When Fm-3m LuN(100) on P4/nmm SrTiN2(001) is calculated with r²SCAN+rVV10, the interface separation energy is 0.72 J m⁻², the shortest nearest-neighbour distance across the interface is 2.52 Å and the interface dipole potential is 1.36 eV.

We ran r²SCAN+rVV10 on a hexagonal LaCu₂(101̄1)/cubic ScSb(100) junction and found that its interface separation energy is 1.51 J m⁻², its shortest nearest-neighbour distance across the interface is 2.56 Å and its Φ(LaCu₂) − Φ(ScSb) is -1.17 eV.

When a cubic PbSe(100)/tetragonal AlInP₂(100) [zincblende (110)] junction is calculated with r²SCAN+rVV10, the interface separation energy is 0.70 J m⁻², the shortest nearest-neighbour distance across the interface is 2.41 Å and the interface dipole potential is -0.72 eV.

We ran HSE06+SOC on the AlAs₀.₃₇₅P₀.₆₂₅/In₀.₀₆₂₅Al₀.₉₃₇₅P interface (substrate: GaP(001)) and found that its electron barrier from AlAs₀.₃₇₅P₀.₆₂₅ into In₀.₀₆₂₅Al₀.₉₃₇₅P is 0.000 eV, its hole barrier from AlAs₀.₃₇₅P₀.₆₂₅ into In₀.₀₆₂₅Al₀.₉₃₇₅P is 0.245 eV, its calculated energy gap of AlAs₀.₃₇₅P₀.₆₂₅ is 1.904 eV and its calculated energy gap of In₀.₀₆₂₅Al₀.₉₃₇₅P is 2.150 eV.

We ran r2SCAN meta-GGA on the HfN/ZnO(0001̄) contact and found that its energy per unit interface area is -2.48 J m⁻².

When the In₀.₇₅Ga₀.₂₅As₀.₈₁₂₅Sb₀.₁₈₇₅/In₀.₂₅Al₀.₄₃₇₅Ga₀.₃₁₂₅Sb interface (substrate: GaSb(110)) is calculated with HSE06+SOC, the electron barrier from In₀.₇₅Ga₀.₂₅As₀.₈₁₂₅Sb₀.₁₈₇₅ into In₀.₂₅Al₀.₄₃₇₅Ga₀.₃₁₂₅Sb is 1.173 eV, the hole barrier from In₀.₇₅Ga₀.₂₅As₀.₈₁₂₅Sb₀.₁₈₇₅ into In₀.₂₅Al₀.₄₃₇₅Ga₀.₃₁₂₅Sb is -0.347 eV, the calculated energy gap of In₀.₇₅Ga₀.₂₅As₀.₈₁₂₅Sb₀.₁₈₇₅ is 0.093 eV and the calculated energy gap of In₀.₂₅Al₀.₄₃₇₅Ga₀.₃₁₂₅Sb is 0.919 eV.

We ran r²SCAN+rVV10 on the cubic ZnTe(100)/cubic CdSe(100) heterojunction, coincidence cell 3 and found that its hole barrier from ZnTe into CdSe is 0.85 eV. Experiment gives the interface of ZnTe with CdSe a valence band offset of 0.64 eV (ZnTe's edge is the higher, film).

We ran r²SCAN+rVV10 with HSE06 band edges on P42/mnm MoO2(101) on P-4m2 CdZnTe2(100) [zincblende (110)] (remark: this method failed a lab check: a barrier's change between two metals on one substrate) and found that its Φ_Bn is 0.82 eV and its Φ_Bp is 0.70 eV.

We ran r²SCAN+rVV10 on Im-3m W(100) on I4/mmm Ba4As2O(001) and found that its shortest nearest-neighbour distance across the interface is 2.60 Å and its interface dipole potential is 1.98 eV.

When the 1L WSe₂–Si₂Y₂O₇ interface is calculated with dielectric-dependent PBE0 (remark: a learned potential made the glass; this method failed its lab check), the calculated band gap of the dielectric is 7.296 eV.

We ran r²SCAN+rVV10 with HSE06 band edges on the PtS₂/PtTeS vdW heterojunction (remark: this method failed a lab check: barrier for holes) and found that its hole barrier from PtTeS into PtS₂ is 0.469 eV.

When Na(110) on LaAlO3(10−14) (rhombohedral perovskite structure) is calculated with r²SCAN+rVV10, the vertical distance across the interface is 1.72 Å.